amorphous In-Ga-Zn oxide (In:Ga:Zn = 1:3:2), O atom (bonded to 2 In and 2 Zn; 2.36 Å from the defect) at interstitial H (charge -1; as a hydroxyl; nearest metals Zn at 2.3 Å, Zn at 2.4 Å, Ga at 2.6 Å, In at 2.6 Å and In at 3.0 Å) | DFT-r2SCAN (remark: such values missed their lab check; a learned potential made the glass; metals trap two of the electrons, and in HSE06 such forms are almost never as stable as charge +1) | NQCC C_Q for ¹⁷O -1.75 MHz | asymmetry parameter η of the electric field gradient tensor 0.36